Calculated properties

With r2SCAN+D3(BJ), we obtain for an isolated sheet of magnesium telluride MgTe (R-3m) (1L nanosheet) a cleavage energy of 0.2 J/m^2.